Computed values

When a surface Mg atom (bonded to 5 O, and to Cl of the adsorbate; 0.1 Å above the adsorbate-free surface's top heavy atom) beside the adsorbed product of the step TiCl4 → TiCl3* + Cl* on bare MgO(100) (coverage 0.71 per nm²) is calculated with HSE06 ΔSCF on r2SCAN+rVV10 geometries (remark: its lab check passed, but had no case like this; its calibration, in a metal, may not carry over; the product may have lower forms), the Mg 2p3/2 core ionization energy (relative to the vacuum level of the surface with no adsorbate, calibrated using one experimental peak) is 53.99 eV.